DFT results

crystal & symmetry & system & method & result \\
\hline
HfZrTa$_{2}$Ge$_{2}$ & I4mm, #107 & +1% uniaxial strain along [110] & mBEEF & density of states within about 0.2 eV of the Fermi level 0.447 states/eV per atom; energy relative to the unstrained cell 1.639 meV/atom; uniaxial stress, positive in tension 3.050 GPa \\
MgYAu$_{2}$Ga$_{2}$ & P$\bar{3}$m1, #164 & - & PBEsol & lowest optical phonon at the zone centre (negative if imaginary) 48.64 cm⁻¹ \\
AlPS$_{4}$ & I$\bar{4}$, #82 & -3% biaxial strain in the (001) plane & M11 & calculated band gap 8.2 eV \\
RbNaMgO$_{2}$ & C2/c, #15 & +3% biaxial strain in the (001) plane, other dimensions held & AM05 & energy relative to the unstrained cell 9.319 meV/atom; mean in-plane stress, positive in tension 2.810 GPa \\
ZrS$_{2}$ & R$\bar{3}$m, #166 & - & HSE06+D3(BJ) & lowest optical phonon at the zone centre (negative if imaginary) 26.42 cm⁻¹ \\
trigonal K₄SeSO₆ & No. 156 & -3% biaxial strain parallel to (0001), zero out-of-plane strain & LDA & calculated smallest direct gap 4.318 eV \\
NaTlCdS$_{2}$ & C2/m, #12 & - & r2SCAN & lowest optical phonon at the zone centre (negative if imaginary) 31.60 cm⁻¹; mean electronic relative permittivity 5.650; long-wavelength refractive index (mean over directions) 2.377 \\
ordered Hf$_{0.5}$Ti$_{0.5}$Se$_{2}$ & P2/m, #10 & -1% biaxial strain in the (100) plane & r2SCAN+D3(BJ) & longest distance from Ti to its first shell of neighbours 2.568 Å; strain normal to the (100) plane 0.470 % \\